Computed values

Task: estimate the r2SCAN result for ScSnN in P-6m2 (at 10 GPa).
Answer: electronic density of states near the Fermi level (within about 0.2 eV) 0.201 states/eV per atom

Q: What does LDA give for Pb3CdS4 in P4/mmm?
A: The V/N is 24.0 A^3/atom.

Task: estimate the GFN1-xTB (tight binding) result for Nb2Mo3Se10 in Cm (at 3 GPa) (remark: doubtful: the average over energy may be far from the value at the Fermi level itself, and can even change the other way).
Answer: electronic density of states near the Fermi level (within about 0.4 eV) 0.623 states/eV per atom

Task: estimate the evGW@r2SCAN result for SiC2N4 in Pn-3m.
Answer: photon energy at which the absorption coefficient reaches 10 μm⁻¹ 8.228 eV, optical reflectance for 589 nm light 3.965 %, real refractive index (589 nm) 1.497, extinction coefficient k at 589 nm 0.000, real refractive index (193 nm) 1.707 and extinction coefficient k at 193 nm 0.000

Q: What does HSE06+D3 give for C6H5NO3 in P21/m?
A: The unit-cell parameter a is 6.795 angstrom, the lattice constant b is 6.077 angstrom, the lattice parameter c is 7.780 angstrom, the ρ is 1.560 g/cc, the mean NN distance is 1.144 angstrom and the interaxial angle β in the conventional cell is 112.8 °.

Task: estimate the PBEsol+SOC result for MgLaNi2P2 in P-3m1.
Answer: electronic density of states near the Fermi level (within about 0.2 eV) 0.477 states/eV per atom

Q: What does PBEsol give for Ba2Sr4N3H3 in C2/m ((010) plane strained biaxially by +0.5%)?
A: The strain energy is 0.245 meV per atom and the mean in-plane normal stress in the tension-positive convention is 0.393 GPa.

Q: What does r2SCAN give for BaSn2 in P6/mmm?
A: The electronic density of states near the Fermi level (within about 0.2 eV) is 0.505 states/eV per atom, the elastic tensor component C11 is 46.92 GPa, the elastic tensor component C12 is 53.55 GPa, the elastic tensor component C13 is 14.04 GPa, the elastic tensor component C33 is 42.95 GPa and the elastic tensor component C44 is 20.34 GPa.

Q: What does BLYP give for Ir3Te4 in R-3m ((11-20) plane strained biaxially by -1.6%)?
A: The calculated E_gap is 0.00 eV.

Task: estimate the r2SCAN+D4 result for C8H10N14O4 in P-1 (+1% biaxial strain in the (001) plane).
Answer: calculated E_gap 2.22 eV

Q: What does r2SCAN+D3(BJ) give for SeOH2 in Pca21?
A: The m_h* (harmonic average over directions) is 3.228 m_e.

Task: estimate the HSE06 result for niobium tetratelluride in P4/mcc ((100) plane strained biaxially by +0.75%).
Answer: calculated E_gap 0.00 eV
As measured, unstrained NbTe4 (P4/mcc) has a band gap of 0 eV (metallic, no gap).

Q: What does mTASK give for In2Al6AsPSb6 in Cm ((001)-plane biaxial strain: -4.5%, cell clamped out of plane)?
A: The calculated E_g^dir is 0.864 eV.

Task: estimate the r2SCAN result for Mo2As2P in Imm2 (Imm2 configuration, 30% heteroatomic pairs).
Answer: electronic density of states near the Fermi level (within about 0.4 eV) 0.247 states/eV per atom

Q: What does r2SCAN give for Ti5Cu6Al in Immm?
A: The magnetization M is 0.38 μ_B/atom.

Q: What does PBEsol give for Nb4Mo3Ni2 in P-3m1 (-1.5% uniaxial strain along [1-100])?
A: The calculated E_gap is 0.00 eV.

Task: estimate the PBEsol result for KTlO in C2/m.
Answer: m_h* (harmonic average over directions) 1.513 m_e

Task: estimate the PET-OMat-S (machine-learned potential) result for Ta4ZrFe5 in P4/mmm (at 6 GPa).
Answer: V/N 14.3 A^3/atom

Task: estimate the HSE06+D3(BJ) result for YHI2 in P63/mmc.
Answer: calculated E_gap 3.59 eV

Q: What does CAM-B3LYP give for AgCuZnSiTe4 in I-4?
A: The calculated E_g^dir is 3.357 eV.

Q: What does SCAN+rVV10 give for BaPdAgBiSb in Pma2?
A: The calculated E_gap is 0.00 eV.

Task: estimate the PBEsol result for InGeO3 in P-31m.
Answer: elastic tensor component C13 67.46 GPa, elastic tensor component C33 138.5 GPa, elastic tensor component C44 30.16 GPa, Poisson's ratio (Voigt–Reuss–Hill average) 0.322, longitudinal acoustic velocity (polycrystalline average) 5.561 km s⁻¹ and polycrystalline transverse sound velocity 2.850 km s⁻¹

Task: estimate the LDA result for Co5Al in P-62m.
Answer: calculated E_gap 0.00 eV

Task: estimate the r2SCAN result for Y8Pd in P-62m.
Answer: V/N 30.5 A^3/atom

Task: estimate the PBEsol result for CsFeI2Br in C2/m (spins parallel).
Answer: magnetization M 0.80 μ_B/atom

Q: What does PBEsol+DMFT give for molybdenum digermanide in Pnma?
A: The largest lasting magnetic moment of any d shell in the paramagnetic regime is 0.086 μ_B, the maximum instantaneous local moment of a d shell is 1.720 μ_B and the quasiparticle mass enhancement 1/Z is 1.095.

Q: What does rev-vdW-DF2 give for ZrV2SnSe8 in P-3m1 (spins alternating (0001) planes)?
A: The magnetization M is 0.00 μ_B/atom.

Task: estimate the r2SCAN result for CrWN2 in R3m (spins up-up-down).
Answer: electronic density of states near the Fermi level (within about 0.4 eV) 0.365 states/eV per atom, spin polarization around the Fermi energy -7.17 % and largest atomic spin magnetic moment 2.901 μ_B

Q: What does PET-OMat-S (machine-learned potential) give for Y2Co4In3 in P-3m1?
A: The lowest zone-centre optic mode frequency (negative when imaginary) is 45.10 cm⁻¹.

Q: What does MACE-MPA-0 (machine-learned potential) give for Cu7Ag in P-6m2 (+1.5% biaxial strain in the (10-10) plane)?
A: The V/N is 13.1 A^3/atom.

Task: estimate the r2SCAN result for NiPdIn2 in Pmmm (P4/mmm order).
Answer: electronic density of states near the Fermi level (within about 0.4 eV) 0.415 states/eV per atom and relative energy E_rel (reference: Pmmm ordering) 15.62 meV per atom

Q: What does HSE06+D3(BJ) give for C11H15AgCl2N2O2 in P1?
A: The calculated E_g^dir is 1.709 eV and the m_h* (harmonic average over directions) is 3.633 m_e.